- Cs₂K₂Zn₄SbP₃ (space group Cm, #8): r2SCAN (remark: doubtful) mean electron mass 0.44 electron masses
- tungsten telluride WTe₂ (space group P6̄m2, #187), ultrathin sheet, 3 layers: HSE06 mean electron mass 0.27 electron masses
- indium aluminum antimonide InAl₄Sb₅ (space group I4̄m2, #119): WC (remark: doubtful) mean electron mass 0.09 electron masses
- cubic perovskite RbCaH₃: HSEsol mean electron mass 0.47 electron masses